Simulation summary

* O$_{8}$Si$_{3}$Sn in P3m1: SCAN effective mass of electrons 0.79 mₑ
* Hf$_{4}$S$_{3}$Se$_{3}$Te$_{2}$, 2D form: HSEsol (remark: doubtful) electron work function 5.2 eV
* BiLa$_{2}$Sb$_{3}$ in Aem2: DFT-PBEsol (remark: doubtful) DOS within ~0.4 eV of E$_{F}$ 0.429 states/eV per atom
* CdSSeZn in P3m1, ε$_{biax}$ = -0.75% in the (0001) plane: DFT (LDA) energy difference ΔE with respect to the unstrained lattice 1.017 meV atom⁻¹, avg. in-plane stress (+ = tension) -0.850 GPa